{"formula": "Sc4In2O", "sg": "I4/mmm", "xc": "r²SCAN+rVV10", "average DOS within approximately ±0.2 eV of the Fermi level [states/eV per atom]": 0.466}
{"formula": "Pd3TeS3Se2", "sg": "P3m1", "case": "on the lattice of Pt3TeS3Se2", "xc": "DFT-LDA", "average DOS within approximately ±0.2 eV of the Fermi level [states/eV per atom]": 0.387}
{"formula": "AlCu4Hf", "sg": "F-43m, cubic", "xc": "DFT-LDA", "average DOS within approximately ±0.2 eV of the Fermi level [states/eV per atom]": 0.458}
{"formula": "ordered Hf0.5Zr1.5In", "sg": "P-3m1, trigonal", "xc": "HSE06 hybrid DFT", "average DOS within approximately ±0.2 eV of the Fermi level [states/eV per atom]": 0.847}
{"formula": "PbCaO2S", "sg": "P4mm, tetragonal", "xc": "LAK", "average DOS within approximately ±0.2 eV of the Fermi level [states/eV per atom]": 0.121}
{"formula": "RuLi", "sg": "P-6m2, hexagonal", "xc": "AM05", "average DOS within approximately ±0.2 eV of the Fermi level [states/eV per atom]": 0.847, "Fermi-surface average of vF [10⁵ m/s]": 5.247, "orientationally averaged unscreened plasma frequency [eV]": 8.012, "basal-plane Drude plasma energy ħω_p [eV]": 9.804, "c-axis unscreened plasma energy [eV]": 0.577, "directionally averaged resistivity–mean free path product [10⁻¹⁶ Ω m²]": 5.408}
{"formula": "Ir2TaTi", "sg": "Pm, monoclinic", "case": "constrained to the ZrTaIr2 lattice", "xc": "r2SCAN meta-GGA", "average DOS within approximately ±0.2 eV of the Fermi level [states/eV per atom]": 0.652, "Fermi-surface average of vF [10⁵ m/s]": 3.440, "orientationally averaged unscreened plasma frequency [eV]": 3.979, "directionally averaged resistivity–mean free path product [10⁻¹⁶ Ω m²]": 12.85}
{"formula": "CSi3Ge4", "sg": "P3m1", "xc": "HSE06 hybrid DFT", "average DOS within approximately ±0.2 eV of the Fermi level [states/eV per atom]": 0.047}
{"formula": "Ga2Rh3Sr", "sg": "P6/mmm, hexagonal", "xc": "SCAN+rVV10", "remark": "doubtful", "average DOS within approximately ±0.2 eV of the Fermi level [states/eV per atom]": 0.514}
{"formula": "Ga3Ag2Ca", "sg": "P6/mmm, hexagonal", "xc": "r²SCAN+SOC", "average DOS within approximately ±0.2 eV of the Fermi level [states/eV per atom]": 0.251}
{"formula": "Sn2BaGe2", "sg": "I4/mmm, tetragonal", "xc": "LDA (VWN)", "average DOS within approximately ±0.2 eV of the Fermi level [states/eV per atom]": 0.362}
{"formula": "In2Cu4TiHf", "sg": "P4/mmm, tetragonal", "xc": "HSEsol", "average DOS within approximately ±0.2 eV of the Fermi level [states/eV per atom]": 0.345}